Y2C2IBr, 2D sheet / r²SCAN (remark: doubtful: it includes the strain energy of another functional's geometry) / enthalpy of mixing from the two-dimensional end members YCI and YCBr of the same structure type: -0.291 meV per atom